Task: estimate the rev-vdW-DF2 result for an adlayer of MoCp on Mo(110) (1.12 nm² cell) (remark: not checked against measurements).
Answer: mean formation energy per adsorbate at 0.9 per nm², against Mo(s), CH₄(g) and H₂(g) 4.99 eV, mean formation energy per adsorbate at 2.7 per nm², against Mo(s), CH₄(g) and H₂(g) 4.37 eV, mean formation energy per adsorbate at 3.6 per nm², against Mo(s), CH₄(g) and H₂(g) 4.51 eV and mean formation energy per adsorbate at 4.5 per nm², against Mo(s), CH₄(g) and H₂(g) 4.91 eV

Task: estimate the optB88-vdW//rev-vdW-DF2 result for an adlayer of OH on Ir(111) (1.03 nm² cell).
Answer: adsorbate formation energy averaged over the layer, 1.0 nm⁻², with chemical potentials set by H₂O(g) and H₂(g) 0.18 eV and adsorbate formation energy averaged over the layer, 15.5 nm⁻², with chemical potentials set by H₂O(g) and H₂(g) -0.10 eV

Q: What does r2SCAN+rVV10//rev-vdW-DF2 give for an adlayer of NH on Si-terminated Mo5Si3(110) (1.01 nm² cell) (remark: not checked against measurements; the surface itself rearranges)?
A: The adsorbate formation energy averaged over the layer, 11.9 nm⁻², with chemical potentials set by NH₃(g) and H₂(g) is -0.35 eV, the adsorbate formation energy averaged over the layer, 13.9 nm⁻², with chemical potentials set by NH₃(g) and H₂(g) is -0.22 eV and the adsorbate formation energy averaged over the layer, 16.9 nm⁻², with chemical potentials set by NH₃(g) and H₂(g) is -0.08 eV.

Task: estimate the optB88-vdW//rev-vdW-DF2 result for Co(0001) slab with an OH adsorbate layer (surface cell area 0.85 nm²) (remark: not checked against measurements; at best metastable in rev-vdW-DF2).
Answer: adsorbate formation energy averaged over the layer, 11.8 nm⁻², with chemical potentials set by H₂O(g) and H₂(g) -0.33 eV and adsorbate formation energy averaged over the layer, 14.1 nm⁻², with chemical potentials set by H₂O(g) and H₂(g) -0.21 eV

Q: What does r2SCAN+rVV10//rev-vdW-DF2 give for Ru(101̄1) slab with an Al(CH₃) adsorbate layer (surface cell area 0.93 nm²) (remark: not checked against measurements)?
A: The mean formation energy per adsorbate at 1.1 per nm², against Al(s), CH₄(g) and H₂(g) is -1.59 eV, the mean formation energy per adsorbate at 2.2 per nm², against Al(s), CH₄(g) and H₂(g) is -1.64 eV, the mean formation energy per adsorbate at 5.4 per nm², against Al(s), CH₄(g) and H₂(g) is -1.62 eV, the mean formation energy per adsorbate at 6.5 per nm², against Al(s), CH₄(g) and H₂(g) is -1.60 eV, the mean formation energy per adsorbate at 7.6 per nm², against Al(s), CH₄(g) and H₂(g) is -1.54 eV and the mean formation energy per adsorbate at 8.6 per nm², against Al(s), CH₄(g) and H₂(g) is -1.47 eV.

Q: What does rev-vdW-DF2 give for an adlayer of atomic Ta on Si-terminated TaSi2(10-12) (1.53 nm² cell) (remark: not checked against measurements; the surface itself rearranges; lies above a mixture of thinner and denser layers in rev-vdW-DF2)?
A: The average formation energy per adsorbate with respect to solid Ta, 3.9 adsorbates/nm² is 0.55 eV.

Q: What does r2SCAN+rVV10//rev-vdW-DF2 give for an adlayer of Me-amd on Co/Si-terminated CoSi₂(110) (1.21 nm² cell, Me-amd: N,N'-dimethylacetamidinate) (remark: not checked against measurements; the surface itself rearranges; a forced packing, past saturation)?
A: The coverage-dependent average formation energy per adsorbate, θ = 4.1 nm⁻², relative to CH₄, NH₃ and H₂ in the gas phase is 4.17 eV.

Q: What does rev-vdW-DF2 give for SiF adlayer on Si-terminated NbSi₂(101̄2) (surface cell area 1.53 nm²) (remark: not checked against measurements; the surface itself rearranges)?
A: The coverage-dependent average formation energy per adsorbate, θ = 5.9 nm⁻², relative to HF, SiH₄ and H₂ in the gas phase is -1.69 eV.